Simulation summary

The recoil ejection of F from the surface of rearranged form of fluorinated wurtzite ZnO(10-10), with F (kick 25° from the outward normal at a random open azimuth to the F atom, which has 2 F-Zn bonds to the surface and is outermost, 1.34 nm² cell at 0 K) was studied in r2SCAN molecular dynamics (remark: not checked against measurements; a weaker kick sends it skimming sideways, and might free it in the end), where its threshold energy for recoil ejection equals 6.52 eV and its ratio of threshold recoil energy to frozen-atom removal energy equals 1.17.
Nb on Hf's site near the interface of monoclinic HfO2(001) on amorphous SiO2 (1.0 Å into the monoclinic HfO2 from interface 2, at a site bonded to 7 O) was studied in r2SCAN meta-GGA (remark: one site in one model; shallow levels aren't counted), where its stable charge state (E$_F$ at VBM of monoclinic HfO$_2$) equals 1 e and its lowest-formation-energy charge state for E$_F$ at the conduction band edge of m-HfO$_2$ equals -1 e.
Hf on Y's site next to interstitial O in cubic Y2O3 [Ia-3] (in its lowest form at each charge) was studied in DD-r2SCAN (remark: not checked against measurements), where its relaxation volume for q = -1, E$_F$ at the VBM equals -0.2 Å^3, its relaxation volume for q = -1, E$_F$ at the CBM equals -4.9 Å^3, its lowest (most negative or least positive) strain derivative of the formation energy among defect orientations, (001) biaxial tension, charge state -1, Fermi level at the valence band maximum equals -3 meV/%, its biaxial strain coefficient of the defect formation energy ((001) plane, tensile positive), highest value over all orientations, charge state -1, Fermi energy at the valence-band edge equals 6 meV/%, its strain derivative of the defect formation energy for uniaxial stress along [110] (tensile strain positive), charge state -1, E$_F$ at the VBM, minimum over defect orientations equals -24 meV/% and its upper limit over orientations of the formation energy vs. tensile strain slope, uniaxial stress along [110], charge -1, Fermi energy at the valence band edge equals 27 meV/%.
An O atom (bonded to 1 In and 3 Zn; 2.38 Å from the defect) at an O vacancy (charge +2; the missing O was bonded to 1 Ga and 2 Zn; nearest metals Zn at 2.0 Å, Ga at 2.4 Å, Zn at 2.7 Å, Zn at 2.8 Å and Ga at 3.3 Å) in non-crystalline In–Ga–Zn oxide with [In]:[Ga]:[Zn] = 2:1:3 was studied in LAK on r2SCAN geometries (remark: such values missed their lab check; a learned potential made the glass; includes a lasting rearrangement of the glass), where its ¹⁷O quadrupole coupling constant (C_Q) equals 1.87 MHz.
Within r2SCAN meta-GGA, Ga interstitial in a-Zr$_{41}$Si$_{11}$N$_{48}$ (largest interstitial voids as initial sites, relaxed, arithmetic mean over sites) (remark: a learned potential made the glass) is found to have an atoms-in-molecules (AIM) charge on Ga at the saddle of the easiest diffusion jump of -0.25 e, a volume assigned to gallium by Bader partitioning at the transition state of the lowest-activation-energy hop of 21.2 Å^3, a magnetic moment of Ga at the easiest hop's saddle of 0 μB and a NN distance of Ga (saddle point, lowest-barrier hop) of 2.15 Å.
A C atom (in a molecule with no bond to the surface; bonded to 3 H and N; one of 2 alike) of intact adsorbed SiMe3(NMe2) on NH$_2$/NH-terminated a-Si$_3$N$_4$ (4.3 NH$_2$ nm⁻², 4.3 NH nm⁻²) (adsorbed at a surface density of 0.86 × 10¹⁴ per cm²) was studied in PBEsol ΔSCF on r2SCAN+rVV10 geometries (remark: not checked against measurements; one small patch, and a learned potential made the glass; the surface is metastable, as it has a lower form), where its C 1s core-level shift (CLS) from the C site with 3 H and one N as nearest neighbors in an isolated DMATMS molecule equals -1.01 eV.
gaseous Se(NH2)(NHtBu) (name: amido(tert-butylamido)selenium) was studied in G0W0@ωB97X-D3(BJ)//ωB97X-D3(BJ) (remark: not checked against measurements), where its BE of occupied level 15 (levels counted from the highest, degeneracies grouped) equals 20.6 eV, its BE of occupied level 16 (levels counted from the highest, degeneracies grouped) equals 22.5 eV, its BE of occupied level 17 (levels counted from the highest, degeneracies grouped) equals 24.6 eV, its BE of occupied level 18 (levels counted from the highest, degeneracies grouped) equals 27.0 eV and its BE of occupied level 19 (levels counted from the highest, degeneracies grouped) equals 28.0 eV.
Within HSE06 hybrid DFT, Mg on Zr's site next to Ti on Zr's site in monoclinic ZrO2 [P21/c] (in its lowest form at each charge) (remark: not checked against measurements) is found to have a change in defect formation energy at -1.5% volumetric strain under hydrostatic deformation, charge state 0 of -98 meV, a change in defect formation energy at +1.5% volumetric strain under hydrostatic deformation, charge state 0 of 105 meV, a strain-induced shift in formation energy under -2% in-plane biaxial strain on (001), charge state q = 0 of -286 meV, a strain-induced shift in formation energy under +2% in-plane biaxial strain on (001), charge state q = 0 of 167 meV, a strain-induced shift in formation energy for charge state q = 0, uniaxial stress along [100], ε = -1% of 6 meV and a strain-induced shift in formation energy for charge state q = 0, uniaxial stress along [100], ε = +1% of -3 meV.
Si(111) slab with F surface coverage of 2.6 atoms per square nanometre, built from the bare (2×2) surface with adatoms and rest atoms (surface unit cell of 1.53 nm²) was studied in rev-vdW-DF2//r2SCAN+rVV10 (remark: a rebuilt layer, which a real surface needn't reach; r2SCAN+rVV10 missed its lab check on level shifts), where its vacuum potential energy step change from the unmodified surface, relative to the deep-slab potential equals 0.42 eV.
Within harmonic transition-state theory on r2SCAN+rVV10//rev-vdW-DF2, I loss from SiF$_2$I$_2$* to give SiF$_2$I* and I* on the Si-terminated (10$\bar{1}$1) facet of hexagonal-phase MoSi$_2$ (remark: the same calculation in rev-vdW-DF2 missed its lab check on barriers) is found to have a log10 of the forward rate coefficient in s⁻¹ at 200 °C of 8.1, a log10 of the forward rate coefficient in s⁻¹ at 300 °C of 8.9, a log10 of the forward rate coefficient in s⁻¹ at 400 °C of 9.4 and a log10 of the reactive sticking probability at 300 °C of -3.7.
Within HSE06 on r2SCAN geometries, an O atom (bonded to 2 Ga and 1 Zn; 3.63 Å from the defect) at interstitial H (charge -1; as a hydroxyl; nearest metals Ga at 2.4 Å, Ga at 2.5 Å, In at 3.1 Å, Ga at 3.3 Å and Ga at 3.3 Å) in non-crystalline In–Ga–Zn oxide with [In]:[Ga]:[Zn] = 1:2:1 (remark: such values missed their lab check; a learned potential made the glass; metals trap two of the electrons, and in HSE06 such forms are almost never as stable as charge +1; includes a lasting rearrangement of the glass) is found to have a ¹⁷O quadrupole coupling constant (C_Q) of 6.21 MHz.
the conversion of adsorbed Rh(acac)(CO)$_2$ into Rh(CH$_3$C(O)CHC(CH$_2$)O)(CO)$_2$* and H* on Rh(111) pre-covered with 11.4 Al atoms nm⁻² (1.57 nm² cell, acac: acetylacetonate) was studied in RPBE//rev-vdW-DF2 (remark: the surface itself rearranges; a bond is so stretched that an adsorbate may be little more than its pieces; it may split as it lands; the layer has a lower arrangement that the search missed; the search may have missed a lower arrangement of the layer; further bonds break past the saddle), where its energy barrier for the surface reaction from the adsorbed initial state equals 1.33 eV.